First-principles data

crystal & space group & system & functional & result & experimental value \\
\hline
seligmannite PbCuAsS$_{3}$ & - & Cl$_\text{S}$ center (site 3 of 4), 1 in 12 & hybrid DFT (HSE06) & calculated largest gap near E$_{F}$ 1.181 eV; calculated energy gap between occupied and unoccupied states 1.181 eV; net μ$_{spin}$ per cell 1 μ_B; highest spin moment of any atom 0.352 μ_B & undoped PbCuAsS3 (Pmn21): band gap 1.33 eV (295 K) \\
HfCu$_{2}$SSe$_{2}$ & P$\bar{1}$ & neutral V$_\text{Se}$ center (4-fold site), 24-atom cell & hybrid DFT (HSE06) & calculated largest gap near E$_{F}$ 1.468 eV; calculated energy gap between occupied and unoccupied states 1.468 eV & - \\